DFT results

[r2SCAN on r2SCAN+rVV10 geometries] adsorbate-free Cu(111), surface Cu atom (bonded to 9 Cu, and to O of the adsorbate; 0.1 Å above the adsorbate-free surface's top heavy atom; one of 3 alike) beside intact adsorbed HO2, adsorption density 1.14 nm⁻² (remark: at best metastable, as a reacted form is lower): net Bader charge of the copper atom in the ground state = 0.20 e, Bader charge on Cu in the core-hole state, including the charge of the hole = 0.69 e, range of initial-state Cu 2p3/2 core-level shifts among like atoms (max − min) = 0.14 eV